Formula	Case	Functional	Remark	Fermi-level-independent charge state within the band gap of Ge [e]
Ge dangling bond back-bonded to two Ge and one O near the SiO2/Ge(001) interface	distance from interface 1 into the Ge: 0.6 Å	TASK	one site in one model; shallow levels aren't counted	-1
vacant O site near the junction of GeO2 with the (001) surface of Ge	at a depth of 0.1 Å in amorphous GeO2 from interface 2, 2-fold coordinated by Ge	TASK	one site in one model; shallow levels aren't counted	0.00
Ge dangling bond (Ge_3≡Ge•) with added F near the Al2O3/Ge(001) interface	distance from interface 2 0.5 Å, within Ge, underside (001) face adjoining Al2O3	DFT-r2SCAN	one site in one model; shallow levels aren't counted; a lower structure may be missing; the defect moves or rebonds away from this site	0.00
a Ge dangling bond (backed by three Ge) near the interface of HfO2 on Ge(001)	0.4 Å into the Ge from interface 1, the upper (001) face of Ge against HfO2	DFT-r2SCAN	one site in one model; shallow levels aren't counted	-1